DFT results

When Nb substituting for Mo (site 3 of 4) in Mo7RuN8 (P-3m1) (4.76% Nb) is calculated with DFT (PBEsol), the lattice constant a is 2.838 Å, the lattice constant c is 22.56 Å, the mean distance from the doped site to its 6 nearest neighbours is 2.210 Å and the change in volume per atom is 0.319 %.